compound & symmetry & case & functional & remark & result \\
\hline
CaCu2Al & P63/mmc & - & HSE06 & without LO-TO splitting & ω$_{max}$(Γ) 316 cm-1 \\
MgNY$_{3}$ & No. 221 & - & TM & - & ΔE$_{f}$ -0.79 eV/atom \\
HfSe$_{6}$Sn$_{2}$ & No. 12 & - & PET-OMat-S (machine-learned potential) & doubtful: it includes the strain energy of another functional's geometry & ΔE$_{f}$ -0.63 eV/atom \\
N$_{2}$O$_{2}$Pt & No. 166 & at 2 GPa & HSE06+D3 & without LO-TO splitting & ω$_{max}$(Γ) 2572 cm-1 \\
Rb2MgThSe4 & P2/m & - & PET-OMat-S (machine-learned potential) & - & mean atomic volume 31.3 Å³/atom \\
GeTi & No. 11 & - & r²SCAN & - & near-Fermi-level density of states (DOS, window half-width ≈ 0.4 eV) 0.519 states/eV per atom; maximum phonon frequency at Γ (simulation cell) 304.7 cm-1 \\
Ge$_{3}$Ni$_{4}$Sn$_{5}$ & No. 215 & +1.6% uniaxial strain along [001] & HISS & - & elastic strain energy 1.985 meV/atom; σ (uniaxial, tension positive) 2.218 GPa \\
MgPd$_{5}$Te & No. 123 & - & MS-B86bl & - & mean atomic volume 16.8 Å³/atom \\